With DFT-r2SCAN, we obtain for W-doped MgZnO₂ (Pmc2₁), 6.25% W_Mg, 1.3×10²¹ cm⁻³ (ordered (non-random) alloy, ordered array of neutral dopants, undoped-host r2SCAN cell, site point group Cs, SOC off) (remark: not checked against measurements; another form is close in energy, and other methods may prefer it) a calculated mean energy of the lowest majority-spin impurity band in the gap (above the valence band edge) of 2.33 eV, a calculated bottom of the lowest majority-spin impurity band in the gap (above the valence band edge) of 1.96 eV, a calculated top of the lowest majority-spin impurity band in the gap (above the valence band edge) of 2.41 eV, a filling of the lowest majority-spin impurity band in the gap of 100 %, a share on W of the lowest majority-spin impurity band in the gap of 54 % and a share on W's neighbors of the lowest majority-spin impurity band in the gap of 17 %.

With TASK on r2SCAN geometries, we obtain for In2O3 (Ia-3) with Mn on 3.12% of the In sites (9.5×10²⁰ cm⁻³) (periodic array of neutral dopants, site beside 6 O, at the undoped r2SCAN lattice, site symmetry 2, no spin-orbit coupling) (remark: not checked against measurements; another form is close in energy, and other methods may prefer it) a calculated mean energy of the lowest majority-spin impurity band in the gap (above the valence band edge) of 0.09 eV, a calculated bottom of the lowest majority-spin impurity band in the gap (above the valence band edge) of 0.05 eV, a calculated top of the lowest majority-spin impurity band in the gap (above the valence band edge) of 0.15 eV, a filling of the lowest majority-spin impurity band in the gap of 100 %, a share on Mn of the lowest majority-spin impurity band in the gap of 23 % and a share on Mn's neighbors of the lowest majority-spin impurity band in the gap of 33 %.

Calculations on BAs (F-43m) with O on 6.25% of the As sites (2.3×10²¹ cm⁻³) (periodic array of neutral dopants, at the undoped r2SCAN lattice, site symmetry mm2, no spin-orbit coupling) with HSE06 on r2SCAN geometries (remark: not checked against measurements; the valence band edge is ill-defined) yield a calculated mean energy of the lowest majority-spin impurity band in the gap (above the valence band edge) of 0.33 eV, a calculated bottom of the lowest majority-spin impurity band in the gap (above the valence band edge) of 0.17 eV, a calculated top of the lowest majority-spin impurity band in the gap (above the valence band edge) of 0.49 eV, a filling of the lowest majority-spin impurity band in the gap of 100 %, a share on O of the lowest majority-spin impurity band in the gap of 6 % and a share on O's neighbors of the lowest majority-spin impurity band in the gap of 46 %.

Calculations on 3C-SiC (space group F-43m) doped with 3.0×10²¹ cm⁻³ Tl occupying 6.25% of the C sites (neutral dopants in a periodic supercell, undoped r2SCAN lattice parameters, without SOC) with DFT-r2SCAN (remark: not checked against measurements; the valence band edge is ill-defined) yield a calculated mean energy of the lowest majority-spin impurity band in the gap (above the valence band edge) of 1.12 eV, a calculated bottom of the lowest majority-spin impurity band in the gap (above the valence band edge) of 0.89 eV, a calculated top of the lowest majority-spin impurity band in the gap (above the valence band edge) of 1.66 eV, a filling of the lowest majority-spin impurity band in the gap of 100 %, a share on Tl of the lowest majority-spin impurity band in the gap of 29 % and a share on Tl's neighbors of the lowest majority-spin impurity band in the gap of 26 %.